- FrLuO2 (P63/mmc): r2SCAN 5d orbital population per Lu atom (occupied states) 1.2, Lu 5d-band center vs. VBM (occupied states) -2.21 eV, 4f orbital population per Lu atom (occupied states) 14, Lu 4f-band center vs. VBM (occupied states) -2.19 eV, 2p orbital population per O atom (occupied states) 5.1, O 2p-band center vs. VBM (occupied states) -1.68 eV
- KNbWO6 (Ima2): r2SCAN CBM effective mass 4.70 mₑ
- GeH2I2 (C2/m): r2SCAN+rVV10 mh* (∥ b) 0.86 mₑ, mh* along a 0.92 mₑ
- NaTlF4 (P3121): r2SCAN CBM effective mass 0.57 mₑ
- Ba2Ag(BO3)2 (C2/m): r2SCAN C44 30.2 GPa, C55 23.8 GPa, C66 15.5 GPa, C15 4.9 GPa, C25 1.9 GPa, C35 6.1 GPa
- NbV2Ru3 (P4/mmm): r2SCAN bulk modulus K 252 GPa
- CsRa2I5 (Immm): r2SCAN+rVV10 CBM effective mass 0.67 mₑ
- Hf2TiPd4Sb4 (I-42m): r2SCAN abs(CQ) for Ti 5.15 MHz, Ti NQR frequency ν_NQR (highest line) 1.10 MHz
- LiCuZrSeS2 (Cmcm): r2SCAN Se-site Vzz 3.32 ×10²¹ V/m², ηQ(Se) 0.08, S-site Vzz 3.81 ×10²¹ V/m², ηQ(S) 0.34, abs(CQ) for S 6.39 MHz, S NQR frequency ν_NQR (highest line) 3.26 MHz
- BaBON (P21/c): r2SCAN ΔE(VB1–VB2) 0.00 eV
- Rb2NaAmBr6 (Fm-3m): r2SCAN+rVV10 m*_DOS (electrons) 2.5 mₑ, conduction band effective density of states Nc at room temperature 1e+20 per cm³, energy of the next same-spin conduction band above the lowest conduction band 3.40 eV, opposite-spin CB edge relative to the overall CB minimum 2.65 eV, hole effective mass mp* 5.3 mₑ, effective hole mass for density of states calculations 7.8 mₑ
- YPd7Sn2 (I4/mmm): r2SCAN density of electronic states at εF 0.33 per eV per atom
- CaWON2 (P1): r2SCAN with spin–orbit coupling hole-band spin splitting 1 meV, spin splitting ΔCB 19 meV, spin-splitting parameter α of the conduction band 0.19 eV Å
- TlAgPb2Cl6 (R3): r2SCAN shifted to the HSE06 gap with spin–orbit coupling ordinary index no at 589 nm (E ⊥ c) 2.18, c-axis refractive index at 589 nm 2.12
- Y2ScZrSb4 (P2/m): r2SCAN+rVV10 Sc-site Vzz 0.43 ×10²¹ V/m², ηQ(Sc) 0.93, abs(CQ) for Sc 2.30 MHz, Sc NQR frequency ν_NQR (highest line) 0.448 MHz, Zr-site Vzz 1.21 ×10²¹ V/m², ηQ(Zr) 0.24
- Al2PuAmO6 (I-42m): r2SCAN+U plasma energy ħω_p 0.55 eV, RMS Fermi velocity 0.86 ×10⁵ m/s, figure of merit ρ0λ 151 ×10⁻¹⁶ Ω m², minimum plasma energy ħω_p 0.51 eV, ωp,max 0.63 eV, ρλ product along the best axis 144 ×10⁻¹⁶ Ω m²
- V6RhSi (Pm-3): r2SCAN CIELAB lightness L* 85, a* (CIELAB colour) -1, yellowness (b*) 5, metric chroma C*ab 5
- Rh5Sn (Cmmm): r2SCAN N(EF) with SOC 1.12 per eV per atom
- Sc3ZrCu8 (P3m1): r2SCAN ρλ figure of merit along the worst transport axis 17.6 ×10⁻¹⁶ Ω m²
- La2Rh2Sn (P4/mbm): r2SCAN unscreened Drude plasma frequency ħω_p 3.47 eV, smallest principal value of unscreened ħω_p 3.33 eV, lowest plasmon energy 12.72 eV, plasmonic figure of merit −ε′/ε″ at 633 nm 0.18, solar energy absorption of an opaque layer 42 %, VLT (10 nm film) 26 %
- Zr2Pd2Cu2GaAl (P-4m2): r2SCAN bulk modulus K 151 GPa
- cadmium metaphosphate (Pbca): r2SCAN mean net atomic charge of Cd from Bader analysis 1.48 e, mean net atomic charge of P from Bader analysis 3.88 e, mean net atomic charge of O from Bader analysis -1.54 e
- Sr2PdCu4Ge3 (P-4m2): r2SCAN volume-normalized absorption cross section of a small nanosphere in water (400–700 nm) 27 μm²/μm³, volume-normalized absorption cross section of a small nanosphere in water (700–1350 nm) 6.8 μm²/μm³
- Sr5Zn2Bi5 (C2/m): r2SCAN+rVV10 enthalpy of formation -0.80 eV per atom
- Cs2SnO2 (P212121): r2SCAN+rVV10 a-axis electron effective mass 0.94 mₑ, effective electron mass in the b direction 2.5 mₑ, effective electron mass in the c direction 3.3 mₑ
- Mg12InSn3 (P4/mmm): r2SCAN enthalpy of formation -0.13 eV per atom
- Rb2SiSe4 (C2/m): r2SCAN+rVV10 CBM effective mass 1.30 mₑ
- LiY4Se5 (I4/m): r2SCAN wavelength at the reflectance minimum 510 nm, minimum reflectance of the dip 5 %
- Ca8Bi5Te (I-4): r2SCAN+rVV10 5p orbital population per Te atom (occupied states) 5.3, occupied Te 5p band center relative to the Fermi level -2.84 eV
- Po3Br (P-1): r2SCAN+rVV10 plasma energy ħω_p 0.42 eV, RMS Fermi velocity 2.50 ×10⁵ m/s, figure of merit ρ0λ 762 ×10⁻¹⁶ Ω m², minimum plasma energy ħω_p 0.26 eV, ωp,max 0.51 eV, ρλ product along the best axis 547 ×10⁻¹⁶ Ω m²
- GaTiV3Se8 (R3m): r2SCAN average spin moment per V atom including induced moments 2 μB
- Ti5Co4Ga (P4/mmm): r2SCAN relative change in magnetic moment per unit volumetric strain, (dM/M)/(dV/V) 1.54, bulk modulus of elasticity 153 GPa